PBEsol predicts that rhombohedral BaSrSbI (R3m, No. 160) (remark: without LO-TO splitting) has a top zone-centre optical mode of 125 cm-1.